Simulation summary

Nb on the Hf site (site 2 of 3) in Hf$_{3}$Ti$_{3}$C$_{2}$N$_{4}$ (P3m1) (1/12 substitution) was studied in PET-OMat-S (machine-learned potential), where its energy of substitution equals 1.52 eV.

Within mBEEF, Ge on the Al site in Heusler TiCu$_{2}$Al (1/8 substitution) (remark: doubtful: it includes the strain energy of another functional's geometry) is found to have an energy of substitution of 0.83 eV.

The (100) surface of Au3Ag (I4/mmm) (8.1 Å film) was studied in r²SCAN (remark: doubtful), where its density of states within about 0.2 eV of the Fermi energy equals 0.326 states/eV per atom.

Within SCAN+rVV10, a (101)-oriented Sc$_{2}$HfRu$_{3}$ surface (P4/mmm) (12.1 Å thick layer) is found to have a vacuum work function of 3.65 eV.